Simulation summary

clean TiN(100) vs. amorphous Si3N4 (4.3 NH2/nm², 4.3 NH/nm²), initial uptake of bis(ethylcyclopentadienyl)ruthenium after the inhibitor acetic acid (100 Pa; a layer with a one-molecule gap in each cell wherever it stays), 10 Pa precursor partial pressure
functional: transition-state theory on r2SCAN+rVV10 (no better than guessing on published processes)
remark: this method missed its lab check on sticking probabilities; first steps on ideal surfaces, not a film's selectivity; one patch of a glass that a learned potential made; the limits are for a further step that takes 1 s or no time; the slab has a lower form; this approach missed its lab check on selectivity; uptake on Si3N4 is rough; uptake on TiN(100) is rough
lower-bound estimate of the decadic logarithm of the uptake-rate ratio of TiN(100) to Si3N4 at 150 °C: 22.8
upper limit of log10 of the uptake rate on TiN(100) over that on Si3N4 at 150 °C: 31.5